Calculated properties

Formula  Case  Method  Remark  Binding energy of one atom to the rest of the adsorbed cluster, relative to an isolated adatom (positive if bound) [eV]
a 5-atom Ag cluster on α-cristobalite SiO2(101) with 4.9 single silanols per nm²  lowest form found, unreacted with the surface  r²SCAN+rVV10  this method missed its lab check; may include a change of the surface itself; the flat form isn't level  1.53